Simulation summary

| crystal | system | method | remark | result |
|---|---|---|---|---|
| F-terminated α-cristobalite SiO2(101) (4.9 F nm⁻²) | etch step (*O)2SiF2 + COF2(g) → (*O)SiF3 + *OCOF (COF2 breaking the Si-O back bond; once the site has reacted with 1 HF), periodic slab with a lateral area of 1.63 nm² | r2SCAN+rVV10 | - | pre-reaction highest occupied energy level of the slab with respect to vacuum -9.26 eV; position of the slab's lowest empty level prior to reaction, with the vacuum level set to zero -2.27 eV; dipole change Δμ per cell along the outward surface normal (TS minus starting surface) -0.19 e Å |
| Si(100)-(2×1), with one F on each dimer atom | etch step (*Si)SnF3 + *Si-F → *Si + *Si + SnF4(g) (SnF4 leaving, with a neighbour's F; once the site has reacted with 2 F2; Sn in place of the reacting Si atom), 1.18 nm² cell | r2SCAN+rVV10 | its k-points omit Γ, so the gap may be too wide; may include the relief of strain in an etched pit | position of the slab's highest occupied electronic level after the step and loss of any gaseous product (vacuum level set to zero) -6.70 eV; vacuum-referenced energy of the slab's lowest unoccupied state after reaction and desorption of any volatile product -5.78 eV |